Calculated properties

| compound | symmetry | experimental value | theory | magnetization due to electron spin [T] |
|---|---|---|---|---|
| cubic Nb$_6$VPt | Pm-3 | - | r2SCAN + spin-orbit coupling | 0.15 |
| Al$_{4}$Fe$_{5}$V | P4/mmm | - | r2SCAN + spin-orbit coupling | 0.25 |
| TcAg$_{2}$F$_{6}$ | P4$_{2}$/mnm | - | r2SCAN + spin-orbit coupling | 0.24 |
| Fe2TiGa | Fm-3m | - | r2SCAN + spin-orbit coupling | 0.80 |
| TiMn3Co4 | Im-3m | - | r2SCAN + spin-orbit coupling | 1.60 |
| Cu2MnIn | Fm-3m | saturation magnetisation 0.77 T (0 K) | r2SCAN + spin-orbit coupling | 0.80 |
| Y2Fe5Si4 | Fmmm | - | r2SCAN + spin-orbit coupling | 0.17 |
| η-Mo3Fe3N | Fd-3m | - | r2SCAN + spin-orbit coupling | 1.14 |